Calculated properties

Measurements on TiAl (P4/mmm) find a density of 3.8 g/cm³.
Task: estimate the DFT-PBE result for B2 TiAl.
Answer: volumetric mass density 3.844 g/cm3, ⟨dNN⟩ 2.759 Å, unit-cell edge length a 3.186 Å and shortest interatomic distance involving Al 2.759 Å